Simulation summary

Q: What does WC give for TaCu3 (Pmmn, orthorhombic)?
A: The electronic density of states near the Fermi level (within about 0.4 eV) is 0.342 states/eV per atom.